Calculated properties

According to HSE06-D3(BJ)//r2SCAN+rVV10, the reaction O-GeCl3* + NH3 → O-GeCl2(NH2)* + HCl (co-reactant's ligand exchange; following O-H* + GeCl4 → O-GeCl3* + HCl; the grafted Ge is bonded to one O of the surface) on α-cristobalite SiO2(101) with 4.9 single silanols per nm² (1.63 nm² cell) (remark: not checked against measurements) has an energy change on reactant adsorption (adsorbed minus separated) of -0.83 eV, a reaction energy after byproduct desorption, relative to the separated reactants of 0.19 eV, a relative energy of the adsorbed product state before desorption (separated reactants = 0) of -0.29 eV and a gaseous product desorption energy of 0.48 eV.

According to rev-vdW-DF2//r2SCAN+rVV10, the reaction O-Zr(NMe2)3* + H2O → O-Zr(NMe2)2(OH)* + HNMe2 (co-reactant's ligand exchange; following O-H* + Zr(NMe2)4 → O-Zr(NMe2)3* + HNMe2; the grafted Zr is bonded to two O of the surface) on m-HfO2(-111) surface with mixed hydroxylation, 2.3 bridging and 2.3 terminal OH per nm² (cell cross-section 1.31 nm² parallel to the surface) (remark: not checked against measurements) has an energy of adsorption before reaction, with negative values for bound states of -1.18 eV, a net reaction energy including product desorption, from separated reactants to separated products of -0.67 eV, an energy change from separated reactants to products still adsorbed on the surface of -1.05 eV and a product desorption energy of 0.37 eV.

At the RPBE//r2SCAN+rVV10 level, the reaction As(CH3)3(g) → As(CH3)2* + CH3* (dissociative adsorption; As(CH3)2 goes to the P atom and CH3 to the In atom) at the two atoms of one dimer (bare In and bare P) on clean InP(001) (2×4) surface reconstructed with mixed dimers (calculated in a cell of 2.77 square nanometers) (remark: not checked against measurements) shows an energy change on reactant adsorption (adsorbed minus separated) of -0.35 eV and a ΔE from reactants at infinite separation to product of -0.14 eV.

According to RPBE//r2SCAN+rVV10, the etch step (*Ge)(*Si)(*SiH)GeH + HCl(g) → (*Ge)(*SiH)GeHCl + *SiH (HCl breaking the Ge-Si back bond) on hydrogen-passivated Si0.5Ge0.5(100)-2×1 surface with a single H bonded to every dimer atom (initial Ge coordination: H 1.54, Si 2.40, Si 2.46, Ge 2.44 Å, 2.40 Å bond broken, cell area 1.22 nm²) (remark: not checked against measurements; one random arrangement of the alloy) has an energy change on adsorption of the intact reactant (negative if bound) of 0.13 eV and an energy of the product state with respect to the non-interacting reactants of 0.41 eV.